compound; space group; system; theory; remark; result
amorphous In-Ga-Zn oxide (In:Ga:Zn = 1:1:4); -; "Zn atom (bonded to 4 O; 2.80 Å from the defect) at interstitial H (charge +1; as a hydroxyl; nearest metals Zn at 2.4 Å, Zn at 2.4 Å, Zn at 2.5 Å, Zn at 2.7 Å and Zn at 2.8 Å)"; LAK on r²SCAN geometries; "such values missed their lab check; a learned potential made the glass"; quadrupole coupling C_Q of ⁶⁷Zn 23.2 MHz
densified vitreous SiO2; -; one CH4 molecule, at one cell's bottleneck, in a ring of 10 Si and 10 O atoms, centred 2.04 Å from the nearest atom of the undisturbed glass, closest contact H to O 2.18 Å, at the transition state; r²SCAN+rVV10; the glass is a bond-switching model; "Bader charge of the molecule 0.01 e; longest bond length in the molecule 1.084 Å; largest displacement of an atom of the glass 0.57 Å; strain energy of the glass 1.02 eV"
solid Rh(C13H19)(cod) (C13H19 has SMILES C=C(C)[CH-]C1=CCC2CC1C2(C)C); -; molecular crystal, space group P21, 4 formula units per primitive cell, hypothetical packing copied from the Ir analogue; PBE0-D4//rev-vdW-DF2; the same calculation in rev-vdW-DF2 missed its lab check on differences between like compounds; "static sublimation energy (no vibrations) 103.3 kJ/mol; sublimation enthalpy at 298 K (estimated as the static energy minus 2RT) 98.3 kJ/mol; D4 dispersion part of the static sublimation energy 125.6 kJ/mol"
initially clean InP(110) after adsorption of 2.7 F atoms per nm²; -; 1.47 nm² cell; r²SCAN+rVV10; "a rebuilt layer, which a real surface needn't reach; this method missed its lab check on level shifts"; "highest occupied level of the slab's upper half (relative to vacuum) -5.43 eV; lowest unoccupied level of the slab's upper half (relative to vacuum) -3.89 eV"
TiN; Fm-3m; interstitial iodine atom, most stable site, I takes a site of N and pushes that atom out, I next to 6 Ti and 13 N, host N displaced off the lattice sites, I taken from I2 gas; DFT-r2SCAN; "not checked against measurements; the small cell strains the interstitial, raising its energy"; "solution energy (without zero-point energy) 15.00 eV; solution energy (with zero-point energy) 15.04 eV"
otherwise pristine Si(001)-2×1 surface except for one P atom located just underneath the site; -; "reaction SiH3* → SiH2* + H* (decomposition of an adsorbed fragment; the group's H moves to a surface Si atom that is three or more bonds from its site, and its Si atom bonds to a surface Si atom that is two bonds from its site) at the two atoms of one dimer (Si-SiH3 and Si-H), 2.36 nm² cell"; RPBE//r²SCAN+rVV10; "not checked against measurements; a bare dimer is flat rather than buckled in some state"; "reaction energy -0.63 eV; reaction energy (to the product, at the best site found) -0.95 eV"
zinc-blende GaAs; F-43m; H on As's site, charge +2, H relaxed off the site, no free-carrier scattering, 1e20 defects/cm³; r²SCAN + T-matrix and Boltzmann transport; "this method missed its lab check on dopants that give free carriers; rough, as an atom is too loosely held to be harmonic"; "mean phonon-defect scattering rate from the mass change alone (0.5 THz) 0.012 ns⁻¹; mean phonon-defect scattering rate from the mass change alone (1 THz) 0.19 ns⁻¹; mean phonon-defect scattering rate from the mass change alone (1.5 THz) 1.1 ns⁻¹; mean phonon-defect scattering rate from the mass change alone (2 THz) 5.3 ns⁻¹; mean phonon-defect scattering rate from the mass change alone (3 THz) 28 ns⁻¹; mean phonon-defect scattering rate from the mass change alone (4 THz) 11 ns⁻¹"
otherwise H-covered 4H-SiC(11-20); -; "reaction C2H2(g) → C2H2* (addition to dangling bonds; one C atom bonds to each site) at two top atoms that surface each other across a trough (bare Si and bare C), 1.07 nm² cell"; HSE06-D3(BJ)//r²SCAN+rVV10; not checked against measurements; reaction energy (from the separated reactants to the product) -5.11 eV